Within r2SCAN-L, ordered Cs1.5K0.5NaAs [C2/m] (remark: doubtful: it includes the strain energy of another functional's geometry) is found to have an energy of mixing from Cs3Na3As2 and Cs3K3As2 in the R-3m structure of -10.32 meV/atom.